Computed values

Calculations on tetragonal copper chromium selenide (Cu3CrSe4) in I-42m with r2SCAN meta-GGA yield a mean Bader basin volume (Cu) of 14.5 Å³, a mean Bader basin volume (Cr) of 12.4 Å³ and a mean Bader basin volume (Se) of 27.5 Å³.
Calculations on tetragonal Ti2Pt2In intermetallic in P4/mbm with r2SCAN meta-GGA yield a mean Bader basin volume (Ti) of 9.9 Å³, a mean Bader basin volume (Pt) of 22.8 Å³ and a mean Bader basin volume (In) of 20.1 Å³.
Calculations on tetragonal Y12Ru3In2 intermetallic in I4/mmm with r2SCAN meta-GGA yield a mean Bader basin volume (Y) of 21.5 Å³, a mean Bader basin volume (Ru) of 38.2 Å³ and a mean Bader basin volume (In) of 47.6 Å³.
With r2SCAN meta-GGA, we obtain for orthorhombic Mg2IrZn intermetallic in Cmcm a mean Bader basin volume (Mg) of 6.1 Å³, a mean Bader basin volume (Ir) of 36.4 Å³ and a mean Bader basin volume (Zn) of 17.5 Å³.
Calculations on Ca2CePaP4 in P2/m with r2SCAN meta-GGA yield a mean Bader basin volume (Ca) of 14.1 Å³, a mean Bader basin volume (Ce) of 20.4 Å³, a mean Bader basin volume (Pa) of 20.6 Å³ and a mean Bader basin volume (P) of 32.1 Å³.
With r2SCAN meta-GGA, we obtain for cubic strontium magnesium ruthenium oxide (Sr4MgRu3O12) in Im-3m a mean Bader basin volume (Sr) of 15.8 Å³, a mean Bader basin volume (Mg) of 4.3 Å³, a mean Bader basin volume (Ru) of 9.6 Å³ and a mean Bader basin volume (O) of 12.3 Å³.
With r2SCAN meta-GGA, we obtain for triclinic CaAu6Al3 intermetallic in P1 a mean Bader basin volume (Ca) of 13.7 Å³, a mean Bader basin volume (Au) of 26.0 Å³ and a mean Bader basin volume (Al) of 7.5 Å³.
With r2SCAN meta-GGA, we obtain for orthorhombic Ba2AuZn5 intermetallic in Cmcm a mean Bader basin volume (Ba) of 26.5 Å³, a mean Bader basin volume (Au) of 33.4 Å³ and a mean Bader basin volume (Zn) of 20.5 Å³.
Calculations on monoclinic calcium nickel tantalum oxide (Ca2NiTaO6) in P2_1/m with r2SCAN+U yield a mean Bader basin volume (Ca) of 11.3 Å³, a mean Bader basin volume (Ni) of 7.9 Å³, a mean Bader basin volume (Ta) of 8.7 Å³ and a mean Bader basin volume (O) of 12.6 Å³.
With r2SCAN meta-GGA, we obtain for orthorhombic Ti3NbZn2 intermetallic in Cmmm a mean Bader basin volume (Ti) of 12.1 Å³, a mean Bader basin volume (Nb) of 21.6 Å³ and a mean Bader basin volume (Zn) of 19.1 Å³.
With r2SCAN meta-GGA, we obtain for orthorhombic yttrium iridium silicide (Y3Ir2Si) in Pnma a mean Bader basin volume (Y) of 16.6 Å³, a mean Bader basin volume (Ir) of 34.1 Å³ and a mean Bader basin volume (Si) of 16.6 Å³.
Calculations on C7H9AuCl2N in C2/m with r2SCAN+rVV10 yield a mean Bader basin volume (N) of 11.1 Å³, a mean Bader basin volume (H) of 6.2 Å³, a mean Bader basin volume (Au) of 21.4 Å³, a mean Bader basin volume (C) of 9.9 Å³ and a mean Bader basin volume (Cl) of 30.1 Å³.
Calculations on hexagonal calcium yttrium palladium boride (CaYPd8B2) in P6/mmm with r2SCAN meta-GGA yield a mean Bader basin volume (Ca) of 12.6 Å³, a mean Bader basin volume (Y) of 17.0 Å³, a mean Bader basin volume (Pd) of 18.3 Å³ and a mean Bader basin volume (B) of 7.1 Å³.
With r2SCAN meta-GGA, we obtain for orthorhombic hafnium iron carbide (Hf3FeC) in Cmcm a mean Bader basin volume (Hf) of 15.3 Å³, a mean Bader basin volume (Fe) of 22.1 Å³ and a mean Bader basin volume (C) of 13.9 Å³.
With r2SCAN meta-GGA, we obtain for cubic Sc2AgIn intermetallic in Fm-3m a mean Bader basin volume (Sc) of 12.7 Å³, a mean Bader basin volume (Ag) of 27.7 Å³ and a mean Bader basin volume (In) of 32.0 Å³.
With r2SCAN meta-GGA, we obtain for monoclinic sodium magnesium rhodium oxide (Na2MgRhO4) in P2/m a mean Bader basin volume (Na) of 7.5 Å³, a mean Bader basin volume (Mg) of 4.5 Å³, a mean Bader basin volume (Rh) of 11.3 Å³ and a mean Bader basin volume (O) of 13.4 Å³.
With r2SCAN meta-GGA, we obtain for hexagonal Sc3Zr3MnBi2 intermetallic in P-62m a mean Bader basin volume (Sc) of 13.9 Å³, a mean Bader basin volume (Zr) of 21.1 Å³, a mean Bader basin volume (Mn) of 28.5 Å³ and a mean Bader basin volume (Bi) of 38.8 Å³.
With r2SCAN meta-GGA, we obtain for monoclinic silver rhodium oxide (Ag2Rh3O8) in C2/m a mean Bader basin volume (Ag) of 18.1 Å³, a mean Bader basin volume (Rh) of 10.9 Å³ and a mean Bader basin volume (O) of 11.7 Å³.
Calculations on LiTaSeS in P63mc with r2SCAN meta-GGA yield a mean Bader basin volume (Li) of 3.5 Å³, a mean Bader basin volume (Ta) of 14.2 Å³, a mean Bader basin volume (Se) of 25.9 Å³ and a mean Bader basin volume (S) of 23.7 Å³.
Calculations on monoclinic thallium lead manganese chloride (TlPb2MnCl8) in P2/m with r2SCAN+U+rVV10 yield a mean Bader basin volume (Tl) of 24.2 Å³, a mean Bader basin volume (Pb) of 24.0 Å³, a mean Bader basin volume (Mn) of 11.5 Å³ and a mean Bader basin volume (Cl) of 31.8 Å³.
Calculations on Ti2O(PO4)2 in P-1 with r2SCAN meta-GGA yield a mean Bader basin volume (Ti) of 7.8 Å³, a mean Bader basin volume (P) of 2.8 Å³ and a mean Bader basin volume (O) of 16.9 Å³.
With r2SCAN meta-GGA, we obtain for tetragonal barium ruthenium tin boride (BaRu2Sn2B) in P4/mmm a mean Bader basin volume (Ba) of 25.9 Å³, a mean Bader basin volume (Ru) of 18.5 Å³, a mean Bader basin volume (Sn) of 24.8 Å³ and a mean Bader basin volume (B) of 10.4 Å³.
Calculations on tetragonal iron osmium oxide (FeOsO4) in I4_1md with r2SCAN+U yield a mean Bader basin volume (Fe) of 7.6 Å³, a mean Bader basin volume (Os) of 10.6 Å³ and a mean Bader basin volume (O) of 11.4 Å³.
With r2SCAN meta-GGA, we obtain for rhombohedral Sc4RhPd2Ag intermetallic in R-3m a mean Bader basin volume (Sc) of 11.0 Å³, a mean Bader basin volume (Rh) of 25.4 Å³, a mean Bader basin volume (Pd) of 25.3 Å³ and a mean Bader basin volume (Ag) of 24.5 Å³.